DFT results

We ran DFT-PBEsol on the (100) surface of Fe2AlB2 in Cmmm (8.7 Å film) and found that its mean distance to the nearest neighbour is 1.972 Å, its distance between the film's outermost nuclei is 7.277 Å and its shortest distance between two atoms is 1.747 Å.
We ran DFT-PBE on a slab model of the (100) surface of calcium pernitride (approx. thickness 9 Å, Sr instead of the outermost Ca) and found that its mean distance to the nearest neighbour is 1.620 Å, its height between the outermost atoms is 7.520 Å and its distance from a replaced site to the nearest atom of the rest of the film is 2.397 Å.
We ran DFT-PBEsol on the monoclinic intermetallic Ru2Cu3Al5(110) surface in C2/m, #12 (thickness t = 7.9 Å) and found that its mean distance to the nearest neighbour is 2.471 Å, its distance between the film's outermost nuclei is 7.094 Å and its shortest distance between two atoms is 2.442 Å.
When the tetragonal intermetallic PtNiAl2(100) surface in I4/mmm, #139 (thickness t = 6.2 Å) is calculated with DFT-r2SCAN, the mean distance to the nearest neighbour is 2.502 Å, the distance between the film's outermost nuclei is 4.363 Å and the shortest distance between two atoms is 2.410 Å.
We ran DFT-PBEsol on a (100)-oriented surface of tetragonal TiNbO4 (titanium niobium oxide) in I-4m2, #119 (thickness t = 3.9 Å) and found that its mean distance to the nearest neighbour is 1.865 Å, its distance between the film's outermost nuclei is 2.311 Å and its shortest distance between two atoms is 1.779 Å.
When the tetragonal intermetallic TiCo2Al(110) surface in P4/mmm, #123 (thickness t = 4.2 Å) is calculated with DFT-PBE, the mean distance to the nearest neighbour is 2.418 Å, the distance between the film's outermost nuclei is 2.322 Å and the shortest distance between two atoms is 2.401 Å.
When the (110) surface of Ta in Im-3m (9.3 Å film) is calculated with DFT-PBEsol, the mean distance to the nearest neighbour is 2.757 Å, the distance between the film's outermost nuclei is 6.757 Å and the shortest distance between two atoms is 2.757 Å.
When a (100)-oriented surface of cotunnite (lead dichloride) in Pnma, #62 (thickness t = 7.5 Å) is calculated with DFT-PBEsol, the mean distance to the nearest neighbour is 2.735 Å, the distance between the film's outermost nuclei is 6.805 Å and the shortest distance between two atoms is 2.630 Å.
We ran DFT-PBE on the monoclinic zinc tin trioxide(100) surface in C2/m, #12 (thickness t = 10.4 Å) and found that its mean distance to the nearest neighbour is 2.009 Å, its distance between the film's outermost nuclei is 9.180 Å and its shortest distance between two atoms is 1.912 Å.
We ran DFT-PBEsol on the rock salt hafnium mononitride(001) surface (thickness t = 18.0 Å) and found that its mean distance to the nearest neighbour is 2.212 Å, its distance between the film's outermost nuclei is 15.87 Å and its shortest distance between two atoms is 2.125 Å.
We ran DFT-PBEsol on the (010) surface of RbKCu2O4 in Amm2 (7.0 Å film) and found that its mean distance to the nearest neighbour is 2.018 Å, its distance between the film's outermost nuclei is 4.709 Å and its shortest distance between two atoms is 1.817 Å.
When a slab model of the (0001) surface of lutetium(III) oxide (approx. thickness 12 Å, S instead of the outermost O) is calculated with DFT-PBE, the mean distance to the nearest neighbour is 2.362 Å, the height between the outermost atoms is 11.53 Å and the distance from a replaced site to the nearest atom of the rest of the film is 2.507 Å.
We ran DFT-PBE on a (0001)-oriented surface of rhombohedral ScInO3 (scandium indium oxide) in R-3, #148 (thickness t = 19.4 Å) and found that its mean distance to the nearest neighbour is 2.082 Å, its distance between the film's outermost nuclei is 17.30 Å and its shortest distance between two atoms is 2.004 Å.
When the 3C-elemental silver(001) surface (thickness t = 12.4 Å) is calculated with DFT-PBE, the mean distance to the nearest neighbour is 2.912 Å, the distance between the film's outermost nuclei is 10.29 Å and the shortest distance between two atoms is 2.903 Å.
When a (100)-oriented surface of monoclinic Cu3In2AlO6 (copper indium aluminum oxide) in C2/m, #12 (thickness t = 7.1 Å) is calculated with DFT-PBE, the mean distance to the nearest neighbour is 1.867 Å, the distance between the film's outermost nuclei is 6.468 Å and the shortest distance between two atoms is 1.809 Å.
When the B2 CoTi(110) surface in Pm-3m, #221 (thickness t = 8.4 Å) is calculated with DFT-PBE, the mean distance to the nearest neighbour is 2.482 Å, the distance between the film's outermost nuclei is 6.409 Å and the shortest distance between two atoms is 2.378 Å.
We ran DFT-PBEsol on the monoclinic Si2GeN4(010) surface in P2_1/m, #11 (thickness t = 4.4 Å) and found that its mean distance to the nearest neighbour is 1.700 Å, its distance between the film's outermost nuclei is 3.670 Å and its shortest distance between two atoms is 1.616 Å.
When the (11-20) surface of WAlN2 in P3m1 (9.0 Å film) is calculated with DFT-PBE, the mean distance to the nearest neighbour is 1.892 Å, the distance between the film's outermost nuclei is 7.745 Å and the shortest distance between two atoms is 1.830 Å.
We ran DFT-PBE on the orthorhombic SrCuO2(001) surface (thickness t = 4.0 Å) and found that its mean distance to the nearest neighbour is 2.000 Å, its distance between the film's outermost nuclei is 2.380 Å and its shortest distance between two atoms is 1.836 Å.
When a (11-20)-oriented surface of rhombohedral YAlN2 (yttrium aluminum nitride) in R3m, #160 (thickness t = 6.8 Å) is calculated with DFT-PBE, the mean distance to the nearest neighbour is 1.957 Å, the distance between the film's outermost nuclei is 5.548 Å and the shortest distance between two atoms is 1.845 Å.
When a two-dimensional (2D) nanosheet of orthorhombic ordered Hf0.5Ti0.5NCl in Pmm2, #25 (2-layer) is calculated with PBE+D3(BJ), the mean distance to the nearest neighbour is 2.204 Å, the height between the outermost atoms is 13.36 Å and the mean spacing of the layers is 7.945 Å.
When the orthorhombic Ti2HfCN2(010) surface in Imm2, #44 (thickness t = 4.3 Å) is calculated with DFT-PBEsol, the mean distance to the nearest neighbour is 2.080 Å, the distance between the film's outermost nuclei is 2.333 Å and the shortest distance between two atoms is 2.049 Å.
When the (110) surface of zinc-blende AlP in F-43m (3.9 Å film) is calculated with DFT-PBEsol, the mean distance to the nearest neighbour is 2.292 Å, the distance between the film's outermost nuclei is 2.306 Å and the shortest distance between two atoms is 2.292 Å.
We ran DFT-PBEsol on the rhombohedral indium gallium zinc oxide(11-20) surface in R3m, #160 (thickness t = 5.0 Å) and found that its mean distance to the nearest neighbour is 1.936 Å, its distance between the film's outermost nuclei is 3.555 Å and its shortest distance between two atoms is 1.839 Å.
We ran DFT-PBEsol on the (110) surface of LaGaSb2 in C2221 (4.3 Å film) and found that its mean distance to the nearest neighbour is 2.761 Å, its distance between the film's outermost nuclei is 4.519 Å and its shortest distance between two atoms is 2.495 Å.
We ran DFT-PBEsol on the tetragonal intermetallic CoAgAl2(110) surface in P4/mmm, #123 (thickness t = 8.1 Å) and found that its mean distance to the nearest neighbour is 2.490 Å, its distance between the film's outermost nuclei is 6.205 Å and its shortest distance between two atoms is 2.330 Å.
We ran PBE+D3(BJ) on a two-dimensional (2D) nanosheet of 3R-niobium(IV) selenide (2-layer) and found that its mean distance to the nearest neighbour is 2.594 Å, its height between the outermost atoms is 9.620 Å and its mean spacing of the layers is 6.247 Å.
When the (11-20) surface of WMo2N3 in P-6m2 (8.5 Å film) is calculated with DFT-PBEsol, the mean distance to the nearest neighbour is 2.098 Å, the distance between the film's outermost nuclei is 7.005 Å and the shortest distance between two atoms is 2.053 Å.
When the tetragonal lithium gallium sulfide(110) surface in I-42d, #122 (thickness t = 6.0 Å) is calculated with DFT-PBE, the mean distance to the nearest neighbour is 2.280 Å, the distance between the film's outermost nuclei is 4.423 Å and the shortest distance between two atoms is 2.168 Å.
We ran DFT-r2SCAN on a (11-20)-oriented surface of trigonal CaZn2P2 (calcium zinc phosphide) in P-3m1, #164 (thickness t = 8.0 Å) and found that its mean distance to the nearest neighbour is 2.473 Å, its distance between the film's outermost nuclei is 6.191 Å and its shortest distance between two atoms is 2.349 Å.
We ran DFT-PBEsol on the tetragonal ordered Hg0.5Mg0.5S(110) surface in P4/mmm, #123 (thickness t = 8.0 Å) and found that its mean distance to the nearest neighbour is 2.620 Å, its distance between the film's outermost nuclei is 5.618 Å and its shortest distance between two atoms is 2.494 Å.
We ran DFT-PBE on the (010) surface of BaPSe3 in P21/c (16.3 Å film) and found that its mean distance to the nearest neighbour is 2.438 Å, its distance between the film's outermost nuclei is 16.11 Å and its shortest distance between two atoms is 2.200 Å.